Simulation summary

compound; case; theory; calculated gap of the thin slab with its surface states (before the step) [eV]; highest occupied level of the slab (before the step, relative to vacuum) [eV]; lowest unoccupied level of the slab (before the step, relative to vacuum) [eV]; calculated gap of the thin slab with its surface states (after the step, with any gaseous product gone) [eV]; highest occupied level of the slab (after the step, with any gaseous product gone, relative to vacuum) [eV]; lowest unoccupied level of the slab (after the step, with any gaseous product gone, relative to vacuum) [eV]
α-cristobalite SiO2(101) with a single-silanol density of 4.9 nm⁻²; reaction O-H* + Nb(NtBu)(NEt2)3 → O-Nb(NtBu)(NEt2)2* + HNEt2 (first ligand exchange), lateral cell size 1.63 nm²; HSE06-D3(BJ)//r2SCAN+rVV10; 7.76; -9.20; -1.44; 4.78; -5.82; -1.04